Calculated properties

[r²SCAN+rVV10] GaF3 (01-12) with one GaF3 unit added, ligand transfer F* + Si(CH3)4 → CH3* + SiF(CH3)3, which hands CH3 to the added Ga atom (originally bonded to 6 F), 2.01 nm² supercell (remark: a surface atom is also pulled from its site; the product has a lower form): C-Ga distance of the newly formed bond in the product = 1.91 Å
[PBEsol ΔSCF on r²SCAN+rVV10 geometries] clean NiSi(010) (Pnma setting, b the shortest axis), surface Ni atom (bonded to 4 Si, and to Ti of the adsorbate; 0.1 Å below the adsorbate-free surface's top heavy atom) beside intact adsorbed Ti(OMe)4, coverage = 0.89/nm2 (remark: its lab check passed, but had no case like this; the thin slab distorts; the surface is metastable, as it has a lower form; partly dissociated, with a bond stretched by over 18%; its calibration, in a metal, may not carry over): Ni 2p3/2 binding energy (referenced to the Fermi level, calibrated to one measured line) = 853.40 eV
[PW6B95-D3(BJ)//ωB97X-D3(BJ)] gaseous Co(OC6H5)Cp (remark: a ground state's spin is unsure): doublet energy relative to the quartet state = 24.9 kJ/mol
[optB88-vdW//rev-vdW-DF2] CH3CHI adsorbed on Ru(0001) precovered with 3.1 Me-amd per nm², 1.59 nm² cell, Me-amd: N,N'-dimethylacetamidinate (remark: the same calculation in rev-vdW-DF2 missed its lab check on clean surfaces; the clean surface's cell may differ in width): ΔE_ads relative to the clean surface (positive = weaker adsorption) = 0.59 eV
[G0W0@ωB97X-D3(BJ)//ωB97X-D3(BJ)] gaseous SiH2(NHMe2), name: (dimethylamine)dihydridosilicon: binding energy of occupied level 7 counted down from the HOMO, degenerate levels counted once = 16.5 eV, binding energy of occupied level 8 counted down from the HOMO, degenerate levels counted once = 17.7 eV, binding energy of occupied level 9 counted down from the HOMO, degenerate levels counted once = 18.3 eV
[r²SCAN+rVV10] polar orthorhombic (Pca21) HfO2 with Y on 9.38% of the cation sites and V on 9.38% of the cation sites, stress-free, one quasi-random Hf26Y3V3O64 cell, uniform polarization reversal with oxygen crossing the cation planes, through Pbcm (remark: not checked against measurements): ferroelectric switching energy barrier = 120.4 meV per formula unit, energy of the polarization-reversed state with respect to the starting state, for a fixed dopant arrangement = 8.3 meV per formula unit, half the switched polarization along c = 80.2 μC cm⁻²
[r²SCAN on HSE06 geometries] quartz (silicon(IV) oxide) (P3221), hafnium atom occupying a silicon lattice site next to an interstitial lithium atom (Hf_Si–Li_i), charge 0, spin 1/2, about C2 symmetry, nucleus: O with 2 Si at 1.61 Å, 3.43 Å from the atom with the most spin, mean of 2 alike (remark: this charge is never the stable one; in a test radical the isotropic part was over 25% off the all-electron value): isotropic ¹⁷O HFCC = -26.6 MHz, axial component of the ¹⁷O hyperfine tensor, (A∥ − A_iso)/2 = -1.29 MHz
[PBEsol on HSE06 geometries] wurtzite aluminium nitride, calcium atom occupying an aluminum lattice site next to a lithium atom occupying an aluminum lattice site (Ca_Al–Li_Al), 0 charge state, S = 1/2, symmetry close to C1: total spin population on the Al atoms = 0.06 electrons, total spin population on the Ca atoms = 0.01 electrons, total spin population on the Li atoms = 0.05 electrons, total spin population on the N atoms = 0.87 electrons
[harmonic transition-state theory on optB88-vdW//rev-vdW-DF2] reaction Co(iPr-amd)2* → Co(CH3CH(CH3)NC(CH2)NCH(CH3)CH3)(iPr-amd)* + H* on Si-terminated CoSi2(111) precovered with 2.0 N(CH3)2 per nm², 1.49 nm² cell, iPr-amd: N,N'-diisopropylacetamidinate (remark: the same calculation in rev-vdW-DF2 missed its lab check on clean surfaces' barriers; may be too fast, as any rise to the separated fragments isn't counted): log10(kf/s⁻¹) at 200 °C = 1.2, log10(kf/s⁻¹) at 300 °C = 3.0, log10(kf/s⁻¹) at 400 °C = 4.3, log10 of the reactive sticking probability at 300 °C, assuming no blocking by the layer = -1.5
[r²SCAN] molybdenum interstitial in amorphous MgAl2O4, defect charge +2, EF at mid-gap, mean over cells (lowest-energy site in each) (remark: not checked against measurements; a learned potential made the glass): incorporation energy with respect to bulk Mo = 3.33 eV, dissolution energy with respect to a free Mo atom = -2.28 eV
[r²SCAN] zinc-blende ZnSe (F-43m), Ag on Zn's site, in its lowest form at each charge (remark: not checked against measurements): lowest principal elastic dipole moment at charge 0 (positive sign: defect expands the lattice) = 0.6 eV, intermediate eigenvalue of the elastic dipole tensor in charge state 0 (positive for lattice expansion) = 3.7 eV, P1 in the 0 charge state (elastic dipole principal values ordered P1 ≥ P2 ≥ P3, positive for dilatation of the crystal) = 3.7 eV
[PBE0-D3(BJ) on r²SCAN+rVV10 geometries] ZrSiO4 (amorphous), one Kr atom, at one cell's bottleneck, in a ring of 3 Zr, 2 Si and 5 O atoms, centred 2.14 Å from the nearest atom of the undisturbed glass, closest contact Kr to O 2.56 Å (remark: not checked against measurements; a learned potential made the glass; bonds of the glass change): permeation activation energy EP (maximum along the most favorable pathway through the glass, measured from the free gas) = 3.17 eV, diffusion activation energy ED (maximum along the most favourable pathway through the glass, measured from the most stable site) = 2.63 eV